N12 gives La3ScNi8 (Cm) a near-Fermi-level density of states (DOS, window half-width ≈ 0.4 eV) of 0.699 states/eV per atom.